Q: What does rev-vdW-DF2 give for the surface reaction SiH(CH3)3_ads → Si(CH3)3_ads + H_ads on single-crystal Co(0001) (remark: not checked against measurements)?
A: The reaction energy (each species adsorbed separately) is -1.03 eV.

Q: What does r2SCAN+rVV10 give for the reaction Si3H8(g) → Si2H5* + SiH3* (dissociative adsorption; the two halves go to facing atoms of two dimer rows) at whichever two nearby dimer atoms give the lowest path (bare Ge and bare Ge) on bare Ge(001)-2×1 surface (A = 2.56 nm² per surface cell)?
A: The length of the new Si-Ge bond in the product (shorter of two) is 2.37 Å and the length of the new Si-Ge bond in the product (longer of two) is 2.40 Å.

Task: estimate the PBEsol ΔSCF on r2SCAN+rVV10 geometries result for an O atom (in ClMoO2; bonded to Mo) of the adsorbed product of the step O-H* + MoO2Cl2 → O-MoO2Cl* + HCl on a-HfO2 functionalized with OH at 6.7 groups/nm² (surface coverage 0.84 nm⁻²) (remark: its lab check passed, but had no case like this; one small patch, and a learned potential made the glass; the product may have lower forms).
Answer: core-level O 1s binding energy (from the vacuum level of the adsorbate-free surface, calibrated to one measured line) 535.39 eV and core-level O 1s binding-energy shift (relative to the substrate's own line) 0.87 eV

Task: estimate the optB88-vdW//rev-vdW-DF2 result for scission of surface-bound RuH(PF2)2 into surface-bound RuH(PF2) and PF2 on Ru(0001) (remark: the same calculation in rev-vdW-DF2 missed its lab check; an earlier saddle may be higher).
Answer: activation barrier from the adsorbed reactant 0.43 eV

Q: What does r²SCAN give for F on O's site in amorphous InGaZnO4 (cooled at 3 K/ps) (at an O site originally bonded to Ga at 1.85 Å, Zn at 1.97 Å, Zn at 2.14 Å, In at 2.21 Å) (remark: a learned potential made the glass; not checked against measurements; one site in one model; includes a lasting rearrangement of the glass)?
A: The transition level below conduction band (+1/-1) is -1.02 eV.

Task: estimate the LAK on r2SCAN geometries result for an In atom (bonded to 6 O; to 7 O without the defect; 2.39 Å from the defect) at an O vacancy (charge +2; the missing O was bonded to 3 In and 1 Ga; nearest metals Ga at 2.1 Å, In at 2.4 Å, In at 2.6 Å, Ga at 3.2 Å and In at 3.3 Å) in amorphous indium-gallium oxide (2:1 In:Ga) (remark: such values missed their lab check, which had only other elements; a learned potential made the glass).
Answer: quadrupole coupling C_Q of ¹¹⁵In 201 MHz

Q: What does rev-vdW-DF2 give for BHF* on Pt(111)?
A: The net Bader charge on the adsorbate is 0.35 e, the work function change on adsorption (one adsorbate per 1.29 nm²) is -0.03 eV and the highest harmonic wavenumber of the adsorbate is 2498 cm-1.

Q: What does RPBE on r2SCAN geometries give for the Si knock-on in silica (SiO2) (α-quartz structure, bonded to 4 O, 180-atom cell at 0 K, kicked about 3° off the line of one of its bonds, away from that neighbour, 66° from pointing at a bonded neighbour, 68° from the c axis, on a line that passes 1.4 Å from the Si atom 4.7 Å ahead, one trajectory after a recoil of 39.1 eV) (remark: not checked against measurements)?
A: The potential energy over the perfect crystal's (at the trajectory's highest frame) is 30.34 eV.

Task: estimate the transition-state theory on r2SCAN+rVV10 result for the reaction O-H* + SiMe3(NMe2) → O-SiMe3* + HNMe2 (SiMe3(NMe2) = (dimethylamino)trimethylsilane) on fully OH-covered 4H-SiC(0001) with one OH on each top Si site (cell footprint 0.98 nm², gas pressure set to 10 Pa) (remark: this method missed its lab check on sticking probabilities; a higher saddle may lie on the way; on the hexagonally stacked one of this polytype's two terraces).
Answer: log10 of the net rate per site in s⁻¹, ignoring competing reactions (150 °C) -18.7, log10 of the net rate per site in s⁻¹, ignoring competing reactions (250 °C) -16.1, log10 of the net rate per site in s⁻¹, ignoring competing reactions (350 °C) -14.4 and log10 of the net rate per site in s⁻¹, ignoring competing reactions (450 °C) -13.1

Task: estimate the HSE result for an N dangling bond (backed by three Ga) near the interface of Al2O3 on GaN(0001) (1.1 Å into the GaN from interface 2, the N face, (000-1), of GaN against Al2O3, total charge +1, reaction: among the atoms of N-H + H on an anion, a step that breaks N-H and O-H and forms N-H, Al-O and O-H) (remark: one path at one site in one model; not checked against measurements).
Answer: energy of the final state relative to the neutral dangling bond alone, H2 in the gas and a hole at the valence edge of GaN -4.88 eV

Task: estimate the ωB97X-D3(BJ) result for the reactant complex of the gas-phase protolysis Rh(Me-amd)(CO)2 + HI → RhI(CO)2 + HMe-amd (singlet; HMe-amd: N,N'-dimethylacetamidine, Me-amd: N,N'-dimethylacetamidinate).
Answer: Rh-N distance (bond that the reaction breaks) 2.06 Å, Rh-N Mayer bond order (bond that the reaction breaks) 1.04, H-I distance (bond that the reaction breaks) 1.69 Å, H-I Mayer bond order (bond that the reaction breaks) 0.78, Rh-I distance (bond that the reaction forms) 3.59 Å and Rh-I Mayer bond order (bond that the reaction forms) 0.17

Task: estimate the r2SCAN ΔSCF result for an In atom (with a share of the trapped electrons; neighbours O at 2.15, 2.22, 2.26, 2.27 and 2.30 Å; nearest metal In at 2.81 Å; 2.7 Å from the defect) at interstitial H (charge -1; as a hydroxyl; nearest metals Zn at 2.3 Å, Ga at 2.5 Å, In at 2.7 Å, In at 2.7 Å and In at 2.7 Å) in amorphous In-Ga-Zn-O (In:Ga:Zn = 3:2:1) (remark: not checked against measurements; a learned potential made the glass; it may ionize in a larger cell; metals trap two of the electrons, and in HSE06 such forms are almost never as stable as charge +1; includes a lasting rearrangement of the glass; without the cell's charged background, about 0.2 eV higher per unit of positive charge).
Answer: core-level In 3d binding-energy shift (relative to its element's mean in the defect-free film) -0.51 eV

Q: What does RPBE//rev-vdW-DF2 give for Cu2P7 (space group No. 12) (remark: not checked against measurements)?
A: The energy of formation (from solid Cu and black phosphorus) is -0.14 eV per atom.

Q: What does r2SCAN+rVV10 give for the reaction Al-O + HF → Al-F + H-O of one molecule with one Al-O bond in non-crystalline Al2SiO5 (transition-state structure, one representative bond of initial length 1.75 Å between the attacked Al (bound to 4 O) and the departing O (bound to 3 Al, at 93° and 146° to the bond)) (remark: a learned potential made the glass; other bonds change too; a higher saddle may lie on the way)?
A: The distance from the attacked Al to the leaving O is 1.98 Å, the distance from the attacked Al to the molecule's F is 1.92 Å, the distance from the molecule's F to the transferred H is 1.09 Å and the distance from the leaving O to the transferred H is 1.26 Å.

Task: estimate the rev-vdW-DF2 result for the reaction 7/2 [AlH(CH3)2]2(g) + 1/3 [CuCl]3(g) → CuAl2(s) + 4 Al(CH3)3(g) + Al(CH3)2Cl(g) + 7/2 H2(g) (remark: this method missed its lab check, putting depositions too far uphill).
Answer: electronic reaction energy 0.33 eV, reaction free energy with each gas at 1 bar (200 °C) -3.06 eV, reaction free energy with each gas at 1 bar (300 °C) -3.70 eV and reaction free energy with each gas at 1 bar (400 °C) -4.35 eV

Q: What does ωB97X-D3(BJ) give for gaseous Cu(N2) (name: (dinitrogen)copper)?
A: The zero-point energy is 0.160 eV.